| Formula | Symmetry | System | Theory | Remark | Surface energy [J m-2] | experiment |
|---|---|---|---|---|---|---|
| mercury zinc telluride Hg2ZnTe3 | Imm2 | (010)-oriented surface, 13.3 Å thick film | DFT-PBEsol | doubtful: it includes the strain energy of another functional's geometry | 0.27 | - |
| SnSiO4 | C2221 | (110) surface, 10.2 Å film | DFT-PBEsol | - | 0.45 | - |
| manganese niobium oxide MnNbO4 | I-4m2 | (100)-oriented surface, 5.9 Å thick film | PET-OMat-S (machine-learned potential) | - | 0.51 | - |
| Ta2WCo9 intermetallic | R-3m | (0001)-oriented surface, 6.1 Å thick film | EAM (force field) | - | 2.17 | - |
| O3-type sodium thiochromite (11-20) surface | - | 5.3 Å thick film | DFT-PBEsol | - | 0.84 | - |
| SbGa2P2As (100) surface | Imm2 | 5.9 Å thick film | DFT-PBE | - | 0.58 | - |
| scandium vanadium boride ScVB2 | Pmn21 | (100)-oriented surface, 7.6 Å thick film | DFT-PBEsol | - | 2.73 | - |
| Ti3CN2 | Cmmm | (010) surface, 6.4 Å film | DFT (r2SCAN) | - | 1.64 | - |
| Ga2NAs (11-20) surface | P3m1 | 3.6 Å thick film | MACE-MPA-0 (machine-learned potential) | - | 0.19 | - |
| AlCuNCl (11-20) surface | P3m1 | 8.1 Å thick film | DFT-PBE | - | 0.76 | - |
| Lu2Si2O7 (lutetium disilicate) | C2/m | (110)-oriented surface, 5.3 Å thick film | AM05 | doubtful: it includes the strain energy of another functional's geometry | 1.22 | - |
| Ru2NiCu intermetallic | R-3m | (11-20)-oriented surface, 3.9 Å thick film | PET-OMat-S (machine-learned potential) | - | 2.36 | - |
| Cd2MgSeTe2 (010) surface | Cm | 9.0 Å thick film | DFT-PBEsol | - | 0.31 | - |
| zirconium titanium nitride ZrTiN2 | Pmmn | (010)-oriented surface, 8.9 Å thick film | optB86b-vdW | doubtful: it includes the strain energy of another functional's geometry | 1.70 | - |
| potassium nickel selenide KNi2Se2 | I4/mmm | (100)-oriented surface, 5.8 Å thick film | PET-MAD-S 1.6 (machine-learned potential) | - | 0.42 | - |
| magnesium zinc oxide Mg3Zn2O5 | C2/m | (100)-oriented surface, 8.7 Å thick film | SevenNet-l3i5 (machine-learned potential) | - | 2.26 | - |
| CdO | Fm-3m | (001) surface, 14.1 Å film | DFT-PBE | doubtful: it includes the strain energy of another functional's geometry | 0.47 | CdO (Fm-3m): mean surface energy = 0.5 J/m² (rough surface enthalpy from heat of dissolution of powder, heat of solution calorimetry) |
| LiIn2 intermetallic | P-3m1 | (0001)-oriented surface, 7.2 Å thick film | PET-OMat-S (machine-learned potential) | - | 0.62 | - |
| NiCu intermetallic | C2/m | (100)-oriented surface, 16.2 Å thick film | MEAM (force field) | - | 1.33 | - |
| NiAl3 (nickel trialuminide) | R-3m | (11-20)-oriented surface, 5.7 Å thick film | SevenNet-l3i5 (machine-learned potential) | - | 1.22 | - |
| tantalum molybdenum nitride TaMoN2 | P-3m1 | (10-10)-oriented surface, 9.9 Å thick film | SevenNet-0 (machine-learned potential) | - | 1.05 | - |
| tungsten molybdenum silicide WMoSi4 | P4/mmm | (110)-oriented surface, 6.8 Å thick film | DFT-PBEsol | - | 2.47 | - |
| Mg3P2 (trimagnesium diphosphide) | P-3m1 | (11-20)-oriented surface, 8.3 Å thick film | LAK | doubtful: it includes the strain energy of another functional's geometry | 0.90 | - |
| Pd2GeSi | P21/m | (010) surface, 6.9 Å film | DFT-PBEsol | - | 1.44 | - |
| LiAlH4 (LAH) | P-43m | (110)-oriented surface, 14.2 Å thick film | DFT (LDA) | doubtful: it includes the strain energy of another functional's geometry | 0.30 | - |
| griceite (lithium fluoride) | - | (110)-oriented surface, 4.3 Å thick film | DFT-PBE | - | 0.81 | LiF (Fm-3m): surface energy = 0.34 J/m² (single crystal) |
| Ga3As2Sb (100) surface | I-4m2 | 8.2 Å thick film | DFT-PBE | doubtful: it includes the strain energy of another functional's geometry | 0.51 | - |
| tetragonal SiS2 | I-42d | (110) surface, 8.0 Å film | PBE+D3(BJ) | doubtful: it includes the strain energy of another functional's geometry | 0.75 | - |
| TiVO4 | Cmmm | (010) surface, 13.0 Å film | AM05 | doubtful: it includes the strain energy of another functional's geometry | 0.39 | - |
| AlGaNAs (11-20) surface | P3m1 | 3.6 Å thick film | DFT-PBE | - | 0.03 | - |
| alpha-tungsten monoboride (110) surface | - | 5.6 Å thick film | DFT (r2SCAN) | doubtful: it includes the strain energy of another functional's geometry | 2.74 | - |
| CoCu intermetallic | P-6m2 | (11-20)-oriented surface, 12.3 Å thick film | MEAM (force field) | - | 1.69 | - |